formula & symmetry & system & functional & remark & result \\
\hline
trigonal ordered Sn$_2$PbS$_{0.5}$Te$_{2.5}$ & No. 156 & - & TASK & - & computed E$_{gap}$ 0.70 eV \\
WNb2S4Se2 & P3m1 & - & rev-vdW-DF2 & - & V/N 20.3 Å3/atom \\
NbMo5 & Cmmm & - & PET-OMat-S (machine-learned potential) & - & polycrystalline shear modulus in the Voigt-Reuss-Hill approximation 99.24 GPa; Young's modulus E in the Hill approximation 261.1 GPa; isotropic Poisson ratio (VRH) 0.315; v$_L$ (polycrystal) 6.125 km s⁻¹; transverse sound velocity v$_t$ of the polycrystalline aggregate 3.181 km s⁻¹; Debye temperature Θ$_D$ from the average sound velocity 419.2 K \\
Pd9NiAg2 & P4/mmm & -3% biaxial strain in the (001) plane & TM & doubtful: the k-mesh, or the interpolation on it, may be too coarse & net spin moment 0.14 μB per atom \\
PbSnSeTe & Amm2 & - & SOGGA11 & doubtful: the gap is so narrow that the bands may be crossed or inverted & computed minimum vertical band gap 0.374 eV \\
hexagonal S9 Sb2 Si3 & No. 176 & +2% biaxial strain in the (0001) plane & GLLB-SC & - & m$_e$* 0.87 m_e \\
trigonal S2 Se4 Ta2 W1 & No. 156 & - & rev-vdW-DF2 & - & density of states within about 0.2 eV of the Fermi energy 0.561 states/eV per atom \\
hexagonal intermetallic Mn$_6$CoNi & No. 187 & - & MEAM (force field) & - & V/N 12.0 Å3/atom \\
orthorhombic Be1 Se1 Te1 Zn1 & No. 25 & -2% biaxial strain in the (010) plane & r²SCAN & - & V/N 22.0 Å3/atom \\
hexagonal Sc$_2$CuAgO$_4$ (scandium copper silver oxide) & No. 187 & - & HSE06 & - & V/N 13.4 Å3/atom \\
InGaAl2Sb4 & P222 & +3.38% shear strain between [010] and [100] & r2SCAN+D3(BJ) & - & density of states within about 0.2 eV of the Fermi energy 0.346 states/eV per atom \\
monoclinic Se1 Te1 Zr1 & No. 12 & +0.8% uniaxial strain along [010] & HSE06+D3(BJ) & doubtful & computed minimum vertical band gap 0.611 eV \\
orthorhombic Fe$_{12}$GaGe$_3$ (iron gallium germanide) & No. 44 & spins alternating (010) planes & r²SCAN & doubtful: it includes the strain energy of another functional's geometry & energy relative to the ferromagnetically initialized state 239.5 meV per Fe atom \\
orthorhombic V$_4$O$_9$ (vanadium oxide) & No. 62 & +0.5% uniaxial strain along [010] & HSE06 & doubtful: the cell isn't fully relaxed & net spin moment 0.15 μB per atom \\
C5H8S3 & C2/c & - & DD-r2SCANH & - & computed E$_{gap}$ 4.91 eV \\
rhombohedral AuVF$_6$ (gold vanadium fluoride) & No. 148 & - & WC & - & E$_f$ -2.16 eV per atom \\
NaBa3Ta2O9 & P-3m1 & - & HSE06 & - & E$_f$ -2.77 eV per atom \\
cubic Ba$_2$HgMoO$_6$ (barium mercury molybdenum oxide) & No. 225 & - & HSE06+BSE & - & ground-state direct-exciton binding energy 0.628 eV; photon energy of the first optically allowed exciton resonance 3.033 eV; onset of the high-absorption region (α ≥ 10/μm) 2.945 eV; R at 589 nm 17.54 %; refractive index at 589 nm 2.441 \\
triclinic C$_{16}$H$_{11}$ClO & No. 1 & -0.5% biaxial strain in the (001) plane & r2SCAN+D3(BJ)-ATM & doubtful & m$_e$* 5.99 m_e \\
orthorhombic intermetallic Hf$_2$Rh$_2$Zn & No. 71 & - & vdW-DF-C09 & - & density of states within about 0.2 eV of the Fermi energy 0.706 states/eV per atom \\
triclinic ordered Ba$_2$Sn$_{0.75}$Ge$_{0.25}$P$_2$ & No. 1 & -2.4% biaxial strain in the (001) plane, other dimensions held & HSE06 & - & computed minimum vertical band gap 0.836 eV \\
AgIn2BiSe2 & I-4m2 & - & HSE06 & - & E$_f$ -0.33 eV per atom \\
monoclinic Sr$_3$Mg$_2$As$_4$ (strontium magnesium arsenide) & No. 12 & - & TPSS & doubtful: it includes the strain energy of another functional's geometry & E$_f$ -1.06 eV per atom \\
LaYSn2Sb2O12 & P31m & +2.25% biaxial strain in the (0001) plane, other dimensions held & PBEsol & - & E$_{strain}$ 14.65 meV/atom; mean biaxial stress (tension positive) 7.565 GPa \\